Calculated properties

Calculations on BaAl<sub>2</sub>TiO<sub>6</sub> in R32 with MACE-MPA-0+D3(BJ) (machine-learned potential) yield a minimum optical phonon frequency ω<sub>min</sub> at the Γ point (imaginary modes negative) of -346.0 cm⁻¹. Calculations on ScSb<sub>2</sub>FeO<sub>6</sub> in R3m with MACE-MPA-0 (machine-learned potential) yield a minimum optical phonon frequency ω<sub>min</sub> at the Γ point (imaginary modes negative) of 42.10 cm⁻¹. With DFT (PBEsol), we obtain for ordered Ga<sub>0.25</sub>Al<sub>0.75</sub>N in P-43m (8 GPa) a minimum optical phonon frequency ω<sub>min</sub> at the Γ point (imaginary modes negative) of 243.3 cm⁻¹, a one-third of the trace of the high-frequency dielectric tensor of 4.834, an orientationally averaged refractive index in the long-wavelength limit of 2.199 and a birefringence (n<sub>e</sub> − n<sub>o</sub>) of 0.000. With PET-OMat-S (machine-learned potential), we obtain for In<sub>3</sub>SbP<sub>2</sub> in I-4m2 a minimum optical phonon frequency ω<sub>min</sub> at the Γ point (imaginary modes negative) of 45.12 cm⁻¹. With MACE-MPA-0 (machine-learned potential), we obtain for Hf3NbO8 in P2/m a minimum optical phonon frequency ω<sub>min</sub> at the Γ point (imaginary modes negative) of -41.91 cm⁻¹. With DFT (PBE), we obtain for B2 MgAu in Pm-3m (-1.5% biaxial strain in the (111) plane) a minimum optical phonon frequency ω<sub>min</sub> at the Γ point (imaginary modes negative) of 182.5 cm⁻¹. Calculations on hcp Au in P6<sub>3</sub>/mmc with DFT (LDA) yield a minimum optical phonon frequency ω<sub>min</sub> at the Γ point (imaginary modes negative) of 42.12 cm⁻¹. With Stillinger-Weber (force field), we obtain for Zn<sub>7</sub>S<sub>4</sub>Se<sub>3</sub> in R3m a minimum optical phonon frequency ω<sub>min</sub> at the Γ point (imaginary modes negative) of 34.93 cm⁻¹. With DFT (PBEsol), we obtain for Nb<sub>2</sub>C in P-3m1 a minimum optical phonon frequency ω<sub>min</sub> at the Γ point (imaginary modes negative) of 155.1 cm⁻¹. With DFT (PBEsol), we obtain for ordered In<sub>0.25</sub>Sc<sub>0.5</sub>Al<sub>0.25</sub>N in P-4m2 (+0.75% isotropic strain within the (001) plane) a minimum optical phonon frequency ω<sub>min</sub> at the Γ point (imaginary modes negative) of 104.9 cm⁻¹, a one-third of the trace of the high-frequency dielectric tensor of 6.524 and an orientationally averaged refractive index in the long-wavelength limit of 2.554. Calculations on marcasite-type NiSb<sub>2</sub> (-0.8% isotropic strain within the (010) plane) with DFT (r2SCAN) yield a minimum optical phonon frequency ω<sub>min</sub> at the Γ point (imaginary modes negative) of 90.33 cm⁻¹. With DFT (PBEsol), we obtain for KLaTe<sub>2</sub> in R-3m (-3% strain applied along the [1-100] axis) a minimum optical phonon frequency ω<sub>min</sub> at the Γ point (imaginary modes negative) of 88.14 cm⁻¹, a one-third of the trace of the high-frequency dielectric tensor of 6.625 and an orientationally averaged refractive index in the long-wavelength limit of 2.574. Calculations on KLaTi2O6 in Amm2 (-2% uniaxial strain along [001]) with DFT (PBE) yield a minimum optical phonon frequency ω<sub>min</sub> at the Γ point (imaginary modes negative) of -63.59 cm⁻¹, a one-third of the trace of the high-frequency dielectric tensor of 6.337 and an orientationally averaged refractive index in the long-wavelength limit of 2.517. Calculations on rutile TiO<sub>2</sub> (+2% strain applied along the [100] axis) with DFT (PBEsol) (remark: doubtful) yield a minimum optical phonon frequency ω<sub>min</sub> at the Γ point (imaginary modes negative) of 75.58 cm⁻¹. With DFT (r2SCAN), we obtain for YGaO<sub>3</sub> in R32 a minimum optical phonon frequency ω<sub>min</sub> at the Γ point (imaginary modes negative) of 129.5 cm⁻¹. Calculations on cubic NaTaO<sub>3</sub> in Pm-3m (-3% strain applied along the [001] axis) with SevenNet-0+D3(BJ) (machine-learned potential) yield a minimum optical phonon frequency ω<sub>min</sub> at the Γ point (imaginary modes negative) of -126.5 cm⁻¹. Calculations on PtInPb in Imma with PET-OMat-S (machine-learned potential) yield a minimum optical phonon frequency ω<sub>min</sub> at the Γ point (imaginary modes negative) of -40.81 cm⁻¹. Calculations on Ba<sub>3</sub>VO<sub>5</sub> in I4/mcm with DFT (LDA) yield a minimum optical phonon frequency ω<sub>min</sub> at the Γ point (imaginary modes negative) of -63.14 cm⁻¹. With DFT (LDA), we obtain for BN in P-6m2 a minimum optical phonon frequency ω<sub>min</sub> at the Γ point (imaginary modes negative) of 43.78 cm⁻¹. Calculations on rock-salt NaH (-1.2% strain applied along the [001] axis) with DFT (PBEsol) yield a minimum optical phonon frequency ω<sub>min</sub> at the Γ point (imaginary modes negative) of 514.6 cm⁻¹, a one-third of the trace of the high-frequency dielectric tensor of 3.246, an orientationally averaged refractive index in the long-wavelength limit of 1.802 and a birefringence (n<sub>e</sub> − n<sub>o</sub>) of -0.009. When unstrained NaH (B1, Fm-3m) is measured, the refractive index is 1.47 (at 589 nm). With DFT (PBEsol), we obtain for Ti2N2O in Cmc21 (on the lattice of Ge2N2O) a minimum optical phonon frequency ω<sub>min</sub> at the Γ point (imaginary modes negative) of 141.4 cm⁻¹ and a one-third of the trace of the high-frequency dielectric tensor of 6.593. Calculations on BaTaSbO<sub>6</sub> in F-43m (cell parameters taken from SrTaSbO<sub>6</sub>) with DFT (PBEsol) yield a minimum optical phonon frequency ω<sub>min</sub> at the Γ point (imaginary modes negative) of 111.1 cm⁻¹, a one-third of the trace of the high-frequency dielectric tensor of 4.617, an orientationally averaged refractive index in the long-wavelength limit of 2.149 and a birefringence (n<sub>e</sub> − n<sub>o</sub>) of 0.000. Calculations on ordered RuGe<sub>0.25</sub>Si<sub>0.75</sub> in R3 with PET-OMAD-S (machine-learned potential) yield a minimum optical phonon frequency ω<sub>min</sub> at the Γ point (imaginary modes negative) of 132.8 cm⁻¹. With DFT (PBEsol), we obtain for NbCo<sub>2</sub>Mo in P4mm a minimum optical phonon frequency ω<sub>min</sub> at the Γ point (imaginary modes negative) of 152.6 cm⁻¹.